Calculated properties

compound  symmetry  method  remark  net spin moment [μ_B/atom]
Ir₂NiO₅  C2/c  r2SCAN+U  the magnetic order is undecided  0.24